Computed values

r²SCAN predicts that Hf3PtCu2Zn3 in P-62m has a formation energy of -0.4 eV atom⁻¹.
r²SCAN gives rhombohedral La2PbSnO6 in R3, no. 146 a formation energy of -2.6 eV atom⁻¹.
MACE-MPA-0 (machine-learned potential) predicts that tetragonal CaPdAlSi2 in I-4m2, no. 119 has a formation energy of -0.6 eV atom⁻¹.
PET-MAD-S 1.6 (machine-learned potential) predicts that Hf2AsP in P63/mmc has a formation energy of -1.3 eV atom⁻¹.
r²SCAN gives CsRbPdH4 in P-4n2 a formation energy of -0.3 eV atom⁻¹.
HSE gives monoclinic Sb2Si2O7 in C2/m, no. 12 a formation energy of -2.1 eV atom⁻¹.
HSE predicts that tetragonal La4SnSe3 in I4/mmm, no. 139 (remark: doubtful: it includes the strain energy of another functional's geometry) has a formation energy of -1.9 eV atom⁻¹.
r²SCAN predicts that orthorhombic PtAu in Cmmm, no. 65 has a formation energy of 0.0 eV atom⁻¹.
GGA-PBEsol gives Ba3Ag2Zn4 in C2/m a formation energy of -0.2 eV atom⁻¹.
GGA-PBEsol predicts that monoclinic Ca4O3F2 in C2/m, no. 12 has a formation energy of -3.3 eV atom⁻¹.
SevenNet-l3i5 (machine-learned potential) predicts that rhombohedral HfTi2C2 in R-3m, no. 166 has a formation energy of -0.8 eV atom⁻¹.
HSE gives Cu3ZnAl2 in Imma (remark: doubtful: it includes the strain energy of another functional's geometry) a formation energy of -0.2 eV atom⁻¹.